DFT results

formula & symmetry & case & method & remark & result \\
\hline
the gas-phase ion-pair formation e⁻ + Ti(C5Me5)H3 → Ti(C5Me5)H2⁺ + H⁻ + e⁻ & - & - & PBE0-D3(BJ)//ωB97X-D3(BJ) & not checked against measurements & thermochemical threshold energy at 0 K 8.14 eV \\
A-type lanthana & - & defect pair of Hf on the La site and the La vacancy, charge -3, spin 1/2, about C1 symmetry, nucleus: La with 7 O at 2.39 to 2.74 Å, 3.88 Å from the atom with the most spin & PBEsol on HSE06 geometries & not fully relaxed; probably depends on the cell's size & net spin on the atom (in its Voronoi cell) 0.097 electrons \\
reaction (Cp)* → cyclo[CCHCHCHCH]* + H* on Si-terminated MnP-type RhSi(011) (axes b < a < c) precovered with 12.6 Si per nm² & - & cell cross-section 1.58 nm^2 & RPBE//rev-vdW-DF2 & the barrier may be too high, as the path starts above the reactants' lowest state; the surface itself rearranges; the search may have missed a lower arrangement of the layer; the clean surface was searched harder than the layer & energy of the transition state less that on the clean surface, both relative to the gas 0.13 eV \\
adsorbed SiH2I2 on the Si0.5Ge0.5(100)-2×1 surface with singly Cl-terminated dimers (one Cl per dimer atom) & - & non-dissociative adsorption, θ = 0.82 nm⁻² & r2SCAN+rVV10 & one random arrangement of the alloy; at best metastable, as a reacted form is lower in r2SCAN+rVV10 & shortest nonbonded distance from adsorbate I to surface Cl 3.83 Å; largest change in I-Si bond length on adsorption 0.008 Å; largest change in Si-H bond length on adsorption 0.001 Å \\
Au atom inserted into amorphous HfO2 & - & charge state 0, ground-state site in each structural model, averaged over models & DD-PBE0 on r2SCAN geometries & not checked against measurements; a learned potential made the glass & solution energy (against a free Au atom) 0.19 eV \\
gas-phase dissociation SbCl2(OSiMe3)⁺ → SbCl(OSiMe3)⁺ + Cl & - & - & ωB97M-V//ωB97X-D3(BJ) & not checked against measurements & dissociation energy at 0 K 1.78 eV \\
zinc selenide (ZnSe) & - & defect pair of N on the Se site and the Se vacancy, energetically preferred configuration in each charge state & hybrid DFT (HSE06) & not checked against measurements & relaxation volume (charge -1, Fermi level at the valence band top) -52.5 Å³; relaxation volume (charge -1, Fermi level at the conduction band bottom) -64.1 Å³; slope of the formation energy with tensile biaxial strain in the (001) plane (charge -1, Fermi level at the valence band top, minimum over orientations) 144 meV/%; slope of the formation energy with tensile biaxial strain in the (001) plane (charge -1, Fermi level at the valence band top, maximum over orientations) 188 meV/%; slope of the formation energy with tensile strain under uniaxial stress along [110] (charge -1, Fermi level at the valence band top, minimum over orientations) 35 meV/%; slope of the formation energy with tensile strain under uniaxial stress along [110] (charge -1, Fermi level at the valence band top, maximum over orientations) 122 meV/% \\
reaction H2O2* → 2 OH* on Ir(111) precovered with 1.9 hfac per nm² & - & 1.61 nm² cell, hfac: hexafluoroacetylacetonate & rev-vdW-DF2 & not checked against measurements; an adsorbed state may be short-lived; the layer rearranges into a higher form than its reference, and a lower one may exist & reaction energy (each species adsorbed separately) -2.31 eV \\
Mo3Al & Pm-3n & Cr3Si prototype, fully relaxed shear in the (001)[110] slip system & DFT (r2SCAN) & this method missed its lab check & ideal shear strength (first peak of the true stress) 22.7 GPa; ratio of the ideal strength to the shear modulus 0.203 \\
Ce-substituted ZnO (P63mc, Zn-site dopant fraction 2.78%, dopant concentration 1.2×10²¹ cm⁻³) & - & neutral dopant superlattice, lattice fixed at the undoped r2SCAN value, Cs site, without SOC & TASK on r2SCAN geometries & the same calculation in HSE06 missed its lab check; another form is close in energy, and other methods may prefer it & calculated change in the band gap on doping (between the host-like band edges) 0.000 eV \\
the aqueous cleavage of the Si-O bond of SiF3-OSiH3 (a cluster model of SiO2) by F⁻ & - & 3 further explicit waters, etchant at 1 mol/L, associative path & ωB97M-V/SMD//B3LYP-D4 & this method missed its lab check; the change with temperature is unreliable & Gibbs energy barrier at 80 °C (largest rise from the reactants or any minimum reached first) 43.1 kJ/mol; log10 of the Eyring rate per bond in s⁻¹ (80 °C, 1 mol/L of etchant) 6.5 \\
interstitial hydrogen in amorphous indium hafnium zinc oxide (In:Hf:Zn = 3:1:2) & - & sample mean, EF at the conduction-band edge, referenced to ½H2 & HISS & a learned potential made the glass; the activation energy is too high, to judge by measurements on In-Ga-Zn oxides & lowest formation energy plus long-range migration barrier (charge +1) 0.77 eV \\
EtSH adsorbed on bare Ge(111), with adatoms and rest atoms (2×2) & - & non-dissociative adsorption, θ = 0.60 nm⁻² & rev-vdW-DF2//r2SCAN+rVV10 & the same calculation in r2SCAN+rVV10 missed its lab check; a bond of the surface opens & adsorption energy (negative if bound) -0.49 eV \\
hafnium silicate (HfSiO4) & I41/amd & C on the Hf site, chemical potentials referenced to the elemental phases & hybrid DFT (HSE06) & a hybrid suits this metal reservoir poorly; not checked against measurements & formation energy with Fermi level at valence band top (charge +4) 10.69 eV; formation energy with Fermi level at valence band top (charge +2) 11.68 eV; formation energy with Fermi level at valence band top (charge +1) 12.79 eV; formation energy with Fermi level at valence band top (charge -1) 17.93 eV; formation energy with Fermi level at valence band top (charge -2) 22.77 eV; formation energy with Fermi level at valence band top (charge -3) 28.46 eV \\
surface dissociation step SiF2I* + * → SiF2* + I* on Co/Si-terminated CoSi2(110) & - & - & rev-vdW-DF2 & - & Si-I distance in the transition state (breaking bond) 3.63 Å; magnitude of the transition state's imaginary frequency (rigid slab) 28 cm-1; net Bader charge on the adsorbate in the transition state -0.10 e; zero-point correction to the forward barrier -0.01 eV \\
F⁻-mediated aqueous cleavage, with NH4⁺, of the Si-Si bond of SiH(OH)-Si on a cage edge, in a ten-atom silicon cluster model capped with H mimicking a (100) face & - & associative route in 1 M pre-associated etchant with 3 extra explicit solvent waters & ωB97M-V/SMD//B3LYP-D4 & this method missed its lab check & electronic energy of the reactant complex relative to the separated reactants -50.8 kJ/mol; electronic energy of the first transition state relative to the separated reactants (Si-F forms) -29.5 kJ/mol; electronic energy of the first intermediate relative to the separated reactants (adduct) -39.8 kJ/mol; electronic energy of the second transition state relative to the separated reactants (Si-Si breaks) -23.9 kJ/mol; electronic energy of the second intermediate relative to the separated reactants (with the bond broken and a new group on the center) -30.2 kJ/mol; electronic energy of the third transition state relative to the separated reactants (H transfer) -10.3 kJ/mol \\
alpha-calcium fluoride & - & Se on the F site & DFT (r2SCAN) & - & distance from the Se atom to its nearest neighbour, F (charge +1) 2.10 Å; displacement of the Se atom from the lattice site (charge +1) 0.04 Å; distance from the Se atom to its nearest neighbour, Ca (charge 0) 2.64 Å; displacement of the Se atom from the lattice site (charge 0) 0.01 Å; distance from the Se atom to its nearest neighbour, Ca (charge -1) 2.58 Å; displacement of the Se atom from the lattice site (charge -1) 0.00 Å \\
aluminum nitride (AlN) & - & defect pair of Ge on the Al site and H in an interstitial position, charge +1, spin 1/2, about Cs symmetry, nucleus: Ge with 4 N at 1.87 Å, part of the defect, 2.52 Å from the atom with the most spin & PBEsol on HSE06 geometries & this charge is never the stable one & quadrupole coupling eQVzz/h of ⁷³Ge -3.24 MHz; net spin on the atom (in its Voronoi cell) 0.002 electrons \\
H2O adsorbed on unpassivated 4H-SiC(11-20) & - & coverage 0.93 per nm², reacted: split into OH (on Si) and H (on C), 1 O-H bond opened & r2SCAN+rVV10 & - & shortest bond from adsorbate O to surface Si 1.65 Å; shortest bond from adsorbate H to surface C 1.09 Å \\
aqueous cleavage of the In-O bond of In(OH)2(H2O)-OGa(OH)2(H2O) (a cluster model of an oxide of In, Ga, Zn or Sn, such as IGZO or ITO) by HF with H3O⁺ & - & 1 M pre-complexed etchant, +3 explicit H2O, new metal-ligand bond forms first & LC-ωPBE-D3(BJ)/SMD//B3LYP-D4 & this method missed its lab check; the change with temperature is unreliable; the metal has fewer neighbors than in many solids, so may react far more easily than its film; the metal may hold too few waters; ωB97M-V's barriers on metals are below measured ones; forms with a further bridge, which can be much lower, were left out & log10 of the Eyring rate per bond in s⁻¹ (80 °C, 1 mol/L of preassociated etchant) 5.6 \\
amorphous Ga-Zn oxide (Ga:Zn = 1:2) & - & O atom (bonded to 1 Ga and 3 Zn at 1.90 to 2.23 Å), defect-free, quenched sample 6 & HSE06 on r2SCAN geometries & such values missed their lab check; a learned potential made the glass & quadrupole coupling C_Q of ¹⁷O -2.47 MHz \\
the reaction CH3OH* → CH3O* + H* on Mo(110) precovered with 10.7 O per nm² & - & 1.12 nm² cell & harmonic transition-state theory on r2SCAN+rVV10//rev-vdW-DF2 & the same calculation in rev-vdW-DF2 missed its lab check on clean surfaces' barriers; the layer rearranges into a lower form than its reference; the layer has a lower arrangement that the search missed & log10 of the backward rate constant in s⁻¹ (300 °C, per site at unit coverages) -4.7 \\
alpha-Al2O3 & R-3c & C on Al's site next to a vacancy of Al, charge +1, spin 3/2, about C1 symmetry, nucleus: O with 4 Al at 1.86 to 2.04 Å, 9.98 Å from the atom with the most spin & hybrid DFT (HSE06) & a state with opposed spins is lower; the ground state is unsure & principal ¹⁷O hyperfine value (smallest in size) -1.46 MHz; principal ¹⁷O hyperfine value (middle in size) -1.48 MHz; principal ¹⁷O hyperfine value (largest in size) -25.4 MHz; core-polarization part of the isotropic ¹⁷O hyperfine coupling 6.52 MHz \\
gaseous WO2(NEt2)2 & - & name: bis(diethylamido)dioxotungsten & B2GP-PLYP-D3(BJ)//ωB97X-D3(BJ) & not checked against measurements; spin-contaminated & vertical ionization energy 8.10 eV \\